## amorphous GeSe, reaction Ge-Se + HCl → Ge-Cl + H-Se of one molecule with one Ge-Se bond, at one 2.4 Å bond picked as typical, with the attacked Ge bonded to 4 Se, and the leaving Se to 2 Ge at an angle of 98° to the bond, with the molecule beside it, before it reacts
r²SCAN+rVV10 results
remark: a learned potential made the glass
net charge on the attacked Ge by Bader partitioning: 0.94 e
Bader charge on the leaving Se atom: -0.53 e
Bader effective charge of the Cl atom originating from the molecule: -0.42 e
net Bader charge on the transferring H: 0.33 e